Computed values

Calculations on Ni migration along the hcp Ru (11-24)[1-100] symmetric tilt GB with DFT-PBEsol (remark: the same calculation in r2SCAN missed its lab check) yield a segregation energy from the energetically most favorable site in bulk ruthenium (negative if exothermic) of -0.42 eV.